Computed values

Q: What does r²SCAN give for Cd₃Se₂Te(010) surface (Imm2, #44) (13.2 Å film)?
A: The conduction band minimum below the vacuum level is 4.3 eV.

Q: What does HSEsol give for SrRuAlO₆(11-20) surface (P312, #149) (5.0 Å film)?
A: The maximum spin magnetic moment on a single atom is 0.421 μB.

Task: estimate the r2SCAN+rVV10 result for the (10-11) surface of MgCu2Zn4 (R-3m) (10.8 Å film) (remark: doubtful: the cells may differ in a second way, such as a distortion that only some of them made, so their differences needn't come from the stated change).
Answer: workfunction 4.3 eV

Q: What does r²SCAN give for a (100) film of HfGe2 (about 8 Å thick, with Sn for the outermost Ge)?
A: The mean density of states in a window of roughly ±0.2 eV centred on EF is 0.557 states/eV per atom.

Task: estimate the MS0 result for CuHg₂InSe₄(010) surface (Cm, #8) (10.5 Å film) (remark: doubtful: it includes the strain energy of another functional's geometry).
Answer: surface energy per unit area 0.2 J m⁻²

Q: What does HSE give for Bi₃SbGe₂O₁₀ (P1, #1)?
A: The calculated electronic band gap is 3.6 eV.

Task: estimate the rev-vdW-DF2 result for MoPd₃Rh₅ (Imm2, #44).
Answer: mean density of states in a window of roughly ±0.4 eV centred on EF 1.023 states/eV per atom

Q: What does HSE give for a neutral Ge vacancy (next to 4 Sn) in Sn2GeSi (Cm) (24-atom cell)?
A: The mean density of states in a window of roughly ±0.4 eV centred on EF is 0.156 states/eV per atom.

Q: What does PET-OMAD-S+D3(BJ) (machine-learned potential) give for Zn3V2O8 (R-3m)?
A: The Hill-averaged shear modulus GH is 57.41 GPa, the VRH Young's modulus is 151.1 GPa, the single-crystal elastic constant C11 is 205.2 GPa, the single-crystal elastic constant C12 is 107.2 GPa, the single-crystal elastic constant C13 is 90.40 GPa and the single-crystal elastic constant C33 is 246.5 GPa.

Q: What does GGA-PBEsol give for the (11-20) surface of LuTlPo2 (R-3m) (8.8 Å film)?
A: The conduction band minimum below the vacuum level is 3.4 eV.

Task: estimate the r²SCAN result for a Na-on-Ti substitution (site 2 of 2) in D024 TiPd₃ (1 in 12).
Answer: substitutional energy 1.4 eV

Q: What does MACE-MPA-0+D3(BJ) (machine-learned potential) give for a (110) slab of Lu₂Ge₂O₇ (lutetium digermanate) (C2/m, #12) (16.1 Å film)?
A: The surface energy per unit area is 1.2 J m⁻².

Q: What does MS2 give for KGa3 (F222)?
A: The calculated largest gap near EF is 0.358 eV and the calculated E_gap (HOMO-LUMO) is 0.358 eV.

Task: estimate the HSE result for a neutral Pb-on-Ge antisite in a sheet of PbGe2Br6 (27-atom cell).
Answer: calculated largest gap near EF 3.259 eV and calculated E_gap (HOMO-LUMO) 3.259 eV

Q: What does HSEsol give for the (100) surface of Mn3Co4Ga (I4/mmm) (7.9 Å film)?
A: The workfunction is 4.4 eV.

Q: What does HSE give for Mg₃BeGe₄P₈ (C2, #5)?
A: The calculated electronic band gap is 1.8 eV.